Calculated properties

When an ultrathin sheet of tin disulfide (SnS₂) (uniaxially strained by +0.8% along a shortest lattice vector) is calculated with HSE06@PBE, the EA is 5.07 eV.
When an ultrathin sheet of Mo₂SSe₃ is calculated with HSE06 hybrid DFT (remark: doubtful), the EA is 4.12 eV.
When an ultrathin sheet of bismuth telluride (Bi₂Te₃) is calculated with PBEsol+D3, the EA is 4.37 eV.
When an ultrathin sheet of In₃Ga₃S₂Se₄ is calculated with PBE+D4 (remark: doubtful), the EA is 4.15 eV.
We ran HSE06@PBE on an ultrathin sheet of yttrium(III) telluride (Y₂Te₃) and found that its EA is 4.25 eV.
When a sheet of InSbSe2Te (on the lattice of BiSbSe2Te) is calculated with DFT (PBEsol) (remark: doubtful), the EA is 4.82 eV.
When a sheet of SnBiSbTe4 (+1.5% biaxial strain in its plane) is calculated with HSE06@PBE (remark: doubtful), the EA is 4.36 eV.
We ran DFT (PBE) on a sheet of InS and found that its EA is 4.67 eV.
We ran r2SCAN meta-GGA on an ultrathin sheet of Ga₆TeSe₂S₃ (uniaxially strained by -0.8% along a shortest lattice vector) (remark: doubtful) and found that its EA is 3.88 eV.
When a sheet of GeSb2Te4 (-1% uniaxial strain in its plane, at right angles to a shortest lattice vector) is calculated with DFT (PBEsol) (remark: doubtful), the EA is 4.13 eV.
When a sheet of GeSe (-2% biaxial strain in its plane) is calculated with DFT (PBE), the EA is 3.40 eV.
We ran HSE06 hybrid DFT on a sheet of MoSSe (-1% biaxial strain in its plane) (remark: doubtful) and found that its EA is 4.21 eV.
We ran rev-vdW-DF2 on an ultrathin sheet of Hf₃S₅Se and found that its EA is 5.29 eV.
When an ultrathin sheet of InAlO₃ is calculated with PBEsol+SOC (remark: doubtful), the EA is 7.23 eV.
When a sheet of BiBr3 is calculated with HSE06 hybrid DFT, the EA is 4.20 eV.
When a sheet of BiSbCl6 is calculated with HSE06 hybrid DFT, the EA is 4.04 eV.
We ran BLYP on an ultrathin sheet of Sn₂BiNbO₆ (isotropic in-plane strain of +3.2%) and found that its EA is 2.63 eV.
We ran DFT-LDA on an ultrathin sheet of ScBiSe₂Te (remark: doubtful) and found that its EA is 4.97 eV.
We ran DFT (PBE) on an ultrathin sheet of LaLuGeI₂ (isotropic in-plane strain of -1.2%) (remark: doubtful) and found that its EA is 4.24 eV.
We ran DFT (PBEsol) on an ultrathin sheet of cadmium iodide (CdI₂) (isotropic in-plane strain of +1%) and found that its EA is 3.89 eV.
We ran SCAN on an ultrathin sheet of lead chloride (PbCl₂) and found that its EA is 4.24 eV.
When an ultrathin sheet of arsenic trisulfide (As₂S₃) (at the lattice parameters of As₂Se₃) is calculated with DFT-LDA, the EA is 5.13 eV.
We ran DFT (PBE) on an ultrathin sheet of SnGePCl (isotropic in-plane strain of +0.75%) and found that its EA is 4.36 eV.
When a sheet of CdSn3O4 is calculated with HSE06@PBE (remark: doubtful), the EA is 3.53 eV.
When a sheet of GeSb2Se2Te2 (+0.75% uniaxial strain along a shortest lattice vector) is calculated with WC (remark: doubtful), the EA is 5.25 eV.
When an ultrathin sheet of SnMgO₂ is calculated with DFT-LDA (remark: doubtful), the EA is 2.73 eV.
When an ultrathin sheet of chromium(III) oxychloride (CrOCl) (isotropic in-plane strain of +0.8%) is calculated with HSE06 hybrid DFT, the EA is 4.30 eV.
When a sheet of InGaSe2 (+4.8% biaxial strain in its plane) is calculated with DFT (PBE), the EA is 5.05 eV.
We ran HSE06@PBE on an ultrathin sheet of Bi₂Te₂Se (isotropic in-plane strain of +1%) (remark: doubtful) and found that its EA is 4.85 eV.
We ran TPSS on an ultrathin sheet of In₅GaSe₆ (isotropic in-plane strain of +4.8%) and found that its EA is 4.97 eV.
We ran HSEsol on an ultrathin sheet of germanium monosulfide (GeS) and found that its EA is 4.26 eV.
We ran DFT (PBE) on an ultrathin sheet of InGaSSe (isotropic in-plane strain of -0.5%) (remark: doubtful) and found that its EA is 4.62 eV.